Simulation summary

We ran rev-vdW-DF2 on Pt₃TeBr₄Cl₂ (space group #6) and found that its net magnetic moment μ is 0.00 μB/atom. We ran r²SCAN+rVV10 on Hf₃Ge₂SiTe₃ (space group #59) and found that its net magnetic moment μ is 0.00 μB/atom. We ran r²SCAN on Cs₂BeSn (space group #63) (no spin) and found that its density ρ is 3.95 g/cm3 and its cohesive energy per atom is 2.14 eV atom⁻¹. We ran r²SCAN on NaSrFe₂O₆ (space group #225) and found that its net magnetic moment μ is 0.78 μB/atom. We ran GGA-PBE on HoScS2 (space group R-3m) and found that its shear modulus G is 46 GPa and its Young's modulus is 120 GPa. When BaPtF6 (space group R-3) is calculated with GGA-PBE, the cell volume per atom is 15.3 Å³/atom. We ran r²SCAN on KCo₃O₆ (space group #12) and found that its net magnetic moment μ is 0.00 μB/atom. We ran r²SCAN+U on Rb₂AlCrF₆ (space group #225) and found that its net magnetic moment μ is 0.50 μB/atom. We ran r²SCAN on Cs₂TlF₅ (space group #12) and found that its density ρ is 5.62 g/cm3, its energy above the convex hull of competing phases is -20 meV atom⁻¹ and its cohesive energy per atom is 3.56 eV atom⁻¹. When Zr4SiTe2 (space group I4/mcm) is calculated with GGA-PBE, the density ρ is 6.86 g/cm3, the energy above the convex hull of competing phases is 27 meV atom⁻¹, the cohesive energy per atom is 5.73 eV atom⁻¹ and the electronic DOS g(E_F) is 0.62 per eV per atom. We ran r²SCAN on TiCoRhGe (space group #216) and found that its net magnetic moment μ is 0.50 μB/atom. We ran r²SCAN on wurtzite-derived CdGeN₂ and found that its negative of the reaction energy for O₂ uptake is 5.26 eV per molecule and its relative mass taken up as O₂ in the first step is 15.0 %.